GGA-PBEsol run on MgO (space group Fm-3m) finished: κl,avg (300 K) = 54.16 W m⁻¹ K⁻¹, mean phonon thermal conductivity κph at 300 K, excluding phonon-isotope scattering = 61.67 W m⁻¹ K⁻¹ [expt.: thermal conductivity = 40 W/(m K) (298 K)]